{"formula": "SrPb5Te6", "sg": "C2/m", "xc": "GGA-PBEsol", "harmonic average of the effective mass of holes over crystal directions [mₑ]": 0.193}